At the PET-MAD-S 1.6 (machine-learned potential) level, Al4NPAs2 (No. 111) ((001) biaxial strain, ε = +2%) shows a volume of 18.8 A^3/atom.

At the rVV10 level, AgGaSSe (C2/m) shows a volume of 24.2 A^3/atom.